Formula  Space group  Case  Theory  Remark  Binding energy (positive if they attract) [eV]
ruthenium  P6₃/mmc  substitutional-interstitial Mg-O pair (Mg on the Ru site), cell with 96 lattice sites, defect–defect distance 3.91 Å, 1 bridging host atom, O 4-fold coordinated to Ru  DFT (r2SCAN)  not checked against measurements; may not be converged with the k-mesh  0.042
molybdenum  Im3̄m  substitutional-interstitial W-O pair (W on the Mo site), cell with 108 lattice sites, defect–defect distance 4.85 Å, 1 bridging host atom, O 6-fold coordinated to Mo  PBEsol on rescaled r2SCAN geometries  not checked against measurements  0.005